DFT results

We ran HSE06 on a (100) film of CdCoOS (about 11 Å thick (on the ordered crystal's own axes), with Ca for the outermost Cd) and found that its ionization potential is 5.1 eV.